Simulation summary

Q: What does r2SCAN meta-GGA give for ordered Pd3Hg0.5Zn0.5 (P4/mmm, no. 123)?
A: The density is 12.24 g/cm³, the energy above competing phases is 13 meV/atom, the cohesive energy is 3.57 eV/atom and the states at Fermi level is 0.73 per eV per atom.

Task: estimate the r2SCAN meta-GGA result for NaRuO3 (R-3c, no. 167).
Answer: formation energy -1.37 eV per atom

Q: What does r2SCAN meta-GGA give for ordered Hf0.5Zr0.5B4 (Amm2, no. 38)?
A: The formation energy is -0.50 eV per atom.

Task: estimate the r2SCAN+rVV10 result for KB5O6(OH)4 (Aea2, no. 41).
Answer: density 1.61 g/cm³, energy above competing phases 60 meV/atom and cohesive energy 5.63 eV/atom